DFT results

Within LAK on r²SCAN geometries, InAs:C (F-43m, [C] = 1.1×10²¹ cm⁻³, 6.25% of the As sublattice) (periodically arranged neutral impurities, cell dimensions from r2SCAN+rVV10 for the undoped crystal, no spin-orbit interaction) (remark: not checked against measurements) is found to have a band velocity at the Fermi surface normalized to the undoped band's (corrected for the dopant array's band folding) of 0.95, a Fermi-surface spectral weight of the unfolded band of 96 %, a relative C weight in the band's Fermi-surface states of 3.6 % and a wavefunction weight of the undoped band on the replaced atom at k_F of 4.5 %. 4H-SiC (P63mc) with a substitutional P concentration of 1.0×10²¹/cm³ (2.08% of C lattice sites) (charge-neutral periodic doping, hexagonal site bonded to 4 silicon atoms, cell fixed to the undoped r2SCAN lattice, dopant site symmetry 3m, no spin-orbit interaction) was studied in TASK on r²SCAN geometries (remark: not checked against measurements; another form is close in energy, and other methods may prefer it), where its band velocity at the Fermi surface normalized to the undoped band's (corrected for the dopant array's band folding) equals 0.98, its Fermi-surface spectral weight of the unfolded band equals 97 %, its relative P weight in the band's Fermi-surface states equals 2.7 % and its wavefunction weight of the undoped band on the replaced atom at k_F equals 0.4 %. P63mc ZnO containing 1.2×10²¹ cm⁻³ of Ge_Zn substitutional defects (2.78% of Zn sites) (periodic neutral impurities, r2SCAN lattice of the undoped host, spin-orbit coupling neglected) was studied in HSE06 on r²SCAN geometries (remark: not checked against measurements), where its band velocity at the Fermi surface normalized to the undoped band's (corrected for the dopant array's band folding) equals 1.04, its Fermi-surface spectral weight of the unfolded band equals 91 %, its relative Ge weight in the band's Fermi-surface states equals 3.8 % and its wavefunction weight of the undoped band on the replaced atom at k_F equals 1.2 %. Within r²SCAN, Hf-doped InGaZnO4 (R3m, 6.25% of Ga sites, 7.7×10²⁰ cm⁻³) (Ga/Zn layer-ordered crystal, periodic neutral dopants, pristine r2SCAN cell, no SOC) (remark: not checked against measurements) is found to have a band velocity at the Fermi surface normalized to the undoped band's (corrected for the dopant array's band folding) of 0.98, a Fermi-surface spectral weight of the unfolded band of 99 %, a relative Hf weight in the band's Fermi-surface states of 0.6 % and a wavefunction weight of the undoped band on the replaced atom at k_F of 1.0 %. Within TASK on r²SCAN geometries, 3C-SiC (F-43m) with Ga on 3.7% of the Si sites (1.8×10²¹ cm⁻³) (periodic array of neutral dopants, at the undoped r2SCAN lattice, no spin-orbit coupling) (remark: not checked against measurements) is found to have a band velocity at the Fermi surface normalized to the undoped band's (corrected for the dopant array's band folding) of 0.92, a Fermi-surface spectral weight of the unfolded band of 80 %, a relative Ga weight in the band's Fermi-surface states of 6.7 % and a wavefunction weight of the undoped band on the replaced atom at k_F of 1.0 %. Ta-doped InGaZnO4 (R3m, 6.25% of Ga sites, 7.7×10²⁰ cm⁻³) (Ga/Zn layer-ordered crystal, periodic neutral dopants, pristine r2SCAN cell, no SOC) was studied in r²SCAN (remark: not checked against measurements), where its band velocity at the Fermi surface normalized to the undoped band's (corrected for the dopant array's band folding) equals 0.98, its Fermi-surface spectral weight of the unfolded band equals 97 %, its relative Ta weight in the band's Fermi-surface states equals 1.6 % and its wavefunction weight of the undoped band on the replaced atom at k_F equals 1.0 %. Within TASK on r²SCAN geometries, P63mc ZnO containing 2.6×10²¹ cm⁻³ of Br_O substitutional defects (6.25% of O sites) (periodic neutral impurities, r2SCAN lattice of the undoped host, spin-orbit coupling neglected) (remark: not checked against measurements) is found to have a band velocity at the Fermi surface normalized to the undoped band's (corrected for the dopant array's band folding) of 0.98, a Fermi-surface spectral weight of the unfolded band of 80 %, a relative Br weight in the band's Fermi-surface states of 1.7 % and a wavefunction weight of the undoped band on the replaced atom at k_F of 3.6 %. Within TASK on r²SCAN geometries, antimony-doped Si3Ge (P-4m2) containing 2.5×10²⁰ cm⁻³ of substitutional Sb_Si (0.694% of that sublattice) (ordered alloy, periodic array of neutral dopants, site beside 2 Si and 2 Ge, at the undoped r2SCAN lattice, site symmetry mm2, no spin-orbit coupling) (remark: not checked against measurements; another form is close in energy, and other methods may prefer it) is found to have a band velocity at the Fermi surface normalized to the undoped band's (corrected for the dopant array's band folding) of 1.01, a Fermi-surface spectral weight of the unfolded band of 99 %, a relative Sb weight in the band's Fermi-surface states of 1.5 % and a wavefunction weight of the undoped band on the replaced atom at k_F of 0.5 %. thallium-doped germanium (Fd-3m) with a substitutional dopant concentration of 6.8×10²⁰ cm⁻³ (1.56 at.%) (neutral dopants in a periodic supercell, undoped r2SCAN lattice parameters, without SOC, CBM taken at L) was studied in HSE06 on r²SCAN geometries (remark: not checked against measurements), where its band velocity at the Fermi surface normalized to the undoped band's (corrected for the dopant array's band folding) equals 1, its Fermi-surface spectral weight of the unfolded band equals 81 %, its relative Tl weight in the band's Fermi-surface states equals 5.5 % and its wavefunction weight of the undoped band on the replaced atom at k_F equals 1.6 %. ZnO (P63mc) with Ca on 6.25% of the Zn sites (2.6×10²¹ cm⁻³) (periodic array of neutral dopants, at the undoped r2SCAN lattice, no spin-orbit coupling) was studied in HSE06 on r²SCAN geometries (remark: not checked against measurements), where its conduction-band velocity normalised to the undoped value, after correction for supercell folding, at the energy to which one electron per dopant would fill the band equals 1.01, its unfolded CB spectral weight at E_F assuming 1 e⁻ per dopant equals 93 %, its Ca-derived fraction of the conduction band (CB) at the nominal Fermi level for one electron per impurity equals 0.8 % and its host CB weight on the substitution site before doping (at E_F for one electron per dopant) equals 2.7 %. Within LAK on r²SCAN geometries, boron-doped silicon (Fd-3m) with a substitutional dopant concentration of 3.9×10²⁰ cm⁻³ (0.781 at.%) (periodic neutral impurities, r2SCAN lattice of the undoped host, spin-orbit coupling neglected) (remark: not checked against measurements) is found to have a band velocity at the Fermi surface normalized to the undoped band's (corrected for the dopant array's band folding) of 0.99, a Fermi-surface spectral weight of the unfolded band of 99 %, a relative B weight in the band's Fermi-surface states of 1.4 % and a wavefunction weight of the undoped band on the replaced atom at k_F of 0.8 %. ZnO (P63mc) with I on 2.78% of the O sites (1.2×10²¹ cm⁻³) (periodic array of neutral dopants, at the undoped r2SCAN lattice, no spin-orbit coupling) was studied in r²SCAN (remark: not checked against measurements), where its band velocity at the Fermi surface normalized to the undoped band's (corrected for the dopant array's band folding) equals 1.01, its Fermi-surface spectral weight of the unfolded band equals 93 %, its relative I weight in the band's Fermi-surface states equals 1.6 % and its wavefunction weight of the undoped band on the replaced atom at k_F equals 1.6 %. B-doped 3C-SiC (F-43m) with 3.7% of the C sites substituted (1.8×10²¹ cm⁻³) (periodic neutral impurities, r2SCAN lattice of the undoped host, spin-orbit coupling neglected) was studied in LAK on r²SCAN geometries (remark: not checked against measurements; its carriers are neither clearly free nor bound), where its band velocity relative to the undoped band's (corrected for the array's band folding, valence band, at the level that one hole per dopant would reach) equals 0.92, its retained unfolding weight (valence band, at the level for 1 hole per dopant) equals 62 %, its share of the band on B (valence band, at the level that one hole per dopant would reach) equals 17 % and its share of the band on the replaced atom before doping (valence band, at the level that one hole per dopant would reach) equals 2.7 %. 4H-SiC (P63mc) with B on 0.781% of the Si sites (3.8×10²⁰ cm⁻³) (periodic array of neutral dopants, site beside 4 C (hexagonal), at the undoped r2SCAN lattice, site symmetry 3m, no spin-orbit coupling) was studied in TASK on r²SCAN geometries (remark: not checked against measurements; another form is close in energy, and other methods may prefer it), where its band velocity at the Fermi surface normalized to the undoped band's (corrected for the dopant array's band folding) equals 1.02, its Fermi-surface spectral weight of the unfolded band equals 73 %, its relative B weight in the band's Fermi-surface states equals 1.3 % and its wavefunction weight of the undoped band on the replaced atom at k_F equals 0.2 %. Within r²SCAN, 4H-SiC (P63mc) with B on 6.25% of the Si sites (3.0×10²¹ cm⁻³) (periodic array of neutral dopants, site beside 4 C (hexagonal), at the undoped r2SCAN lattice, site symmetry 3m, no spin-orbit coupling) (remark: not checked against measurements; another form is close in energy, and other methods may prefer it) is found to have a band velocity at the Fermi surface normalized to the undoped band's (corrected for the dopant array's band folding) of 0.98, a Fermi-surface spectral weight of the unfolded band of 82 %, a relative B weight in the band's Fermi-surface states of 4.1 % and a wavefunction weight of the undoped band on the replaced atom at k_F of 1.7 %. Within LAK on r²SCAN geometries, boron-doped germanium (Fd-3m) with a substitutional dopant concentration of 3.4×10²⁰ cm⁻³ (0.781 at.%) (neutral dopants in a periodic supercell, undoped r2SCAN lattice parameters, without SOC, CBM taken at L) (remark: not checked against measurements) is found to have a band velocity at the Fermi surface normalized to the undoped band's (corrected for the dopant array's band folding) of 0.99, a Fermi-surface spectral weight of the unfolded band of 99 %, a relative B weight in the band's Fermi-surface states of 0.7 % and a wavefunction weight of the undoped band on the replaced atom at k_F of 0.8 %. Within TASK on r²SCAN geometries, heavily bismuth-doped germanium (Fd-3m, 3.12% of sites substituted, 1.4×10²¹ cm⁻³) (neutral dopants in a periodic supercell, undoped r2SCAN lattice parameters, without SOC, CBM taken at L) (remark: not checked against measurements) is found to have a band velocity at the Fermi surface normalized to the undoped band's (corrected for the dopant array's band folding) of 1, a Fermi-surface spectral weight of the unfolded band of 73 %, a relative Bi weight in the band's Fermi-surface states of 10 % and a wavefunction weight of the undoped band on the replaced atom at k_F of 3.1 %. Within r²SCAN, R3m InGaZnO4 with 11.1% of the Ga atoms replaced by Sn (1.4×10²¹ cm⁻³) (Ga/Zn layer-ordered crystal, periodic neutral dopants, pristine r2SCAN cell, no SOC) (remark: not checked against measurements) is found to have a band velocity at the Fermi surface normalized to the undoped band's (corrected for the dopant array's band folding) of 0.99, a Fermi-surface spectral weight of the unfolded band of 90 %, a relative Sn weight in the band's Fermi-surface states of 7.5 % and a wavefunction weight of the undoped band on the replaced atom at k_F of 1.8 %. Within LAK on r²SCAN geometries, carbon-doped Si3Ge (P-4m2) containing 3.8×10²⁰ cm⁻³ of substitutional C_Ge (3.12% of that sublattice) (long-range-ordered alloy, regularly spaced neutral dopants, constrained to the pristine r2SCAN cell, no SO coupling) (remark: not checked against measurements) is found to have a conduction-band velocity normalised to the undoped value, after correction for supercell folding, at the energy to which one electron per dopant would fill the band of 0.98, an unfolded CB spectral weight at E_F assuming 1 e⁻ per dopant of 89 %, a C-derived fraction of the conduction band (CB) at the nominal Fermi level for one electron per impurity of 3.0 % and a host CB weight on the substitution site before doping (at E_F for one electron per dopant) of 1.3 %. SnO2 (space group P42/mnm) with 2.08% of the Sn atoms replaced by Mo (5.7×10²⁰ cm⁻³) (periodic neutral impurities, r2SCAN lattice of the undoped host, spin-orbit coupling neglected) was studied in LAK on r²SCAN geometries (remark: not checked against measurements), where its conduction-band velocity normalised to the undoped value, after correction for supercell folding, at the energy to which one electron per dopant would fill the band equals 0.98, its unfolded CB spectral weight at E_F assuming 1 e⁻ per dopant equals 98 %, its Mo-derived fraction of the conduction band (CB) at the nominal Fermi level for one electron per impurity equals 0.3 % and its host CB weight on the substitution site before doping (at E_F for one electron per dopant) equals 1.2 %. R3m InGaZnO4 with 25% of the Zn atoms replaced by Al (3.1×10²¹ cm⁻³) (Ga/Zn layer-ordered crystal, periodic neutral dopants, pristine r2SCAN cell, no SOC) was studied in HSE06 on r²SCAN geometries (remark: not checked against measurements), where its band velocity at the Fermi surface normalized to the undoped band's (corrected for the dopant array's band folding) equals 1.03, its Fermi-surface spectral weight of the unfolded band equals 97 %, its relative Al weight in the band's Fermi-surface states equals 0.9 % and its wavefunction weight of the undoped band on the replaced atom at k_F equals 2.0 %. Within LAK on r²SCAN geometries, SiGe:Pb (F-43m, [Pb] = 1.5×10²¹ cm⁻³, 6.25% of the Si sublattice) (long-range-ordered alloy, regularly spaced neutral dopants, constrained to the pristine r2SCAN cell, no SO coupling) (remark: not checked against measurements) is found to have a conduction-band velocity normalised to the undoped value, after correction for supercell folding, at the energy to which one electron per dopant would fill the band of 1.01, an unfolded CB spectral weight at E_F assuming 1 e⁻ per dopant of 93 %, a Pb-derived fraction of the conduction band (CB) at the nominal Fermi level for one electron per impurity of 4.6 % and a host CB weight on the substitution site before doping (at E_F for one electron per dopant) of 3.0 %. aluminum-doped germanium (Fd-3m) with a substitutional dopant concentration of 3.4×10²⁰ cm⁻³ (0.781 at.%) (neutral dopants in a periodic supercell, undoped r2SCAN lattice parameters, without SOC, CBM taken at L) was studied in r²SCAN (remark: not checked against measurements), where its band velocity at the Fermi surface normalized to the undoped band's (corrected for the dopant array's band folding) equals 0.99, its Fermi-surface spectral weight of the unfolded band equals 97 %, its relative Al weight in the band's Fermi-surface states equals 0.9 % and its wavefunction weight of the undoped band on the replaced atom at k_F equals 0.8 %. 4H-SiC (P63mc) with a substitutional P concentration of 1.0×10²¹/cm³ (2.08% of Si lattice sites) (neutral dopants periodically arranged on quasi-cubic sites (4 C neighbors, symmetry 3m), undoped lattice constants from r2SCAN, SOC omitted) was studied in r²SCAN (remark: not checked against measurements; another form is close in energy, and other methods may prefer it), where its band velocity at the Fermi surface normalized to the undoped band's (corrected for the dopant array's band folding) equals 0.97, its Fermi-surface spectral weight of the unfolded band equals 98 %, its relative P weight in the band's Fermi-surface states equals 3.8 % and its wavefunction weight of the undoped band on the replaced atom at k_F equals 1.2 %.